Task: estimate the DFT-r2SCAN result for tetragonal Cu2GaAlS4 in #82 (300 K).
Answer: phonon frequency at which cumulative κ_lat reaches 50% of the total 35 1/cm and phonon frequency at which cumulative κ_lat reaches 90% of the total 63 1/cm